tetragonal ordered AlSb₀.₅As₀.₅ [#123] (uniaxially strained by -1.2% along [110]) was studied in r2SCAN+SOC (remark: doubtful), where its average Fermi velocity equals 6.089 10⁵ m/s.